Formula; Space group; Theory; Computed VBM–CBM gap [eV]
monoclinic ordered Cu2ZnSnSe1.5S0.5Te2; No. 8; hybrid DFT (HSE06); 0.3
Pt4S2Se3Te3; Cm; HSE06+D3(BJ); 0.0